Computed values

formula & symmetry & system & theory & result \\
\hline
Pt2LaZn & P4/mmm & - & PW91 & ΔEf -0.70 eV/atom \\
InSc₃O₆ & No. 8 & - & RPBE & hole effective mass mh* harmonically averaged over directions 3.073 m_0 \\
PbCdS₂ & No. 123 & - & LDA (VWN) & near-Fermi-level density of states (DOS, window half-width ≈ 0.2 eV) 0.147 states/eV per atom \\
niobia & No. 55 & +1% strain along [010], no Poisson relaxation & PBEsol & strain energy per atom 0.294 meV atom⁻¹; uniaxial tensile stress (negative in compression) 0.596 GPa \\
GeSi₂N₄ & No. 9 & - & PBEsol & min. Ge–1NN distance 1.821 Å; longest Ge bond length in the first coordination shell 1.846 Å \\
AgH₂OCl & No. 63 & - & SCAN & calculated minimum direct energy gap 2.387 eV \\
Cs₆AuCuO₂ & No. 187 & -1% equibiaxial strain in (0001) & PBEsol & strain energy per atom 0.797 meV atom⁻¹ \\
ordered Ta₂.₅Nb₀.₅CN₂ & No. 8 & +3% strain along [001], no Poisson relaxation & r2SCAN & calculated Eg 0.00 eV \\
ordered Hf₀.₅Ti₀.₅GeO₄ & No. 12 & +1% equibiaxial strain in (010) & AM05 & calculated Eg 1.43 eV \\
Pb2SnTiO6 & Pmm2 & - & PBE & cell parameter a 3.875 Å; b-axis length 7.747 Å; c lattice constant 4.958 Å; mass density 7.553 g/cm^3; average nearest-neighbor distance 2.042 Å \\
ordered LiTa₀.₅Nb₀.₅O₃ & No. 146 & -0.75% equibiaxial strain in (112̄0) & PBEsol & cell parameter a 5.115 Å; c lattice constant 13.69 Å; mass density 6.125 g/cm^3; average nearest-neighbor distance 1.927 Å; min. Nb–1NN distance 1.894 Å; longest Nb bond length in the first coordination shell 2.086 Å \\
ordered TiSi₀.₅Ge₀.₅ & No. 12 & -1.2% equibiaxial strain in (001) & PBE & near-Fermi-level density of states (DOS, window half-width ≈ 0.2 eV) 0.527 states/eV per atom; strain energy per atom 2.437 meV atom⁻¹; average in-plane stress (tensile positive) -2.191 GPa \\
LaCrTeO₆ & No. 163 & +0.75% strain applied along the [112̄0] axis & PBEsol & calculated Eg 1.02 eV \\
WVSi₂ & No. 25 & (010) plane strained biaxially by +3.6%, remaining dimensions unchanged & PBE & average nearest-neighbor distance 2.556 Å; min. V–1NN distance 2.534 Å; longest V bond length in the first coordination shell 2.557 Å \\
Bi2S2Te & I41md & - & PET-MAD-S 1.6 (machine-learned potential) & average volume per atom 34.7 Å³ per atom \\
PrMn₃As₂ & No. 191 & - & PBE & average volume per atom 16.4 Å³ per atom \\